DFT results

Within LDA, Ti2TaNi6Pt3 (Pmm2) is found to have a formation energy per atom of -0.6 eV/atom. ScAlAs₂ (P4/mmm) was studied in r2SCAN+rVV10 (remark: doubtful), where its D(E) averaged from about 0.2 eV below to about 0.2 eV above EF equals 0.172 states/eV per atom. Mn₂Co₃Ni₃ (Pmm2) (+2.25% shear strain between [100] and [001]) was studied in MEAM (force field), where its strain energy Es equals 1.565 meV/atom and its σ_shear equals 1.982 GPa. TiCo₂Al (P4/mmm) (-1.6% uniaxial strain along [001]) was studied in GGA-PBEsol, where its atomic volume equals 12 Å³ per atom. KNiAs₃O₉ (P-6c2) was studied in PBE+U, where its atomic volume equals 16 Å³ per atom. Within LDA, W₃MoS₂Se₆ (P3m1) (-1.6% biaxial strain in the (0001) plane) is found to have an average electron effective mass of 0.58 mₑ. NbMoCSi (Pmn2₁) was studied in AM05, where its atomic volume equals 13 Å³ per atom. ZnSO4 (F-43m) was studied in GLLB-SC, where its calculated smallest direct gap equals 8.012 eV. GaAs (gallium arsenide) (P6₃/mmc) was studied in r²SCAN, where its compression modulus equals 80 GPa. As measured, GaAs (F-43m) has a bulk modulus of 75.5 GPa (300 K, adiabatic). Within SCAN, Li₂NdIn (Fm-3m) (remark: not the ground state) is found to have a highest spin moment of any atom of 2.795 μB. Cs₃NbO₈ (I-42m) was studied in MACE-MPA-0 (machine-learned potential), where its G_Hill equals 12.34 GPa, its Young's modulus E in the Hill approximation equals 32.73 GPa, its stiffness matrix element C11 equals 58.52 GPa, its stiffness matrix element C12 equals 20.77 GPa, its stiffness matrix element C13 equals 17.95 GPa and its stiffness matrix element C33 equals 52.11 GPa. Within vdW-DF-C09, Ni₂GaAs (Pmc2₁) is found to have a D(E) averaged from about 0.2 eV below to about 0.2 eV above EF of 0.379 states/eV per atom.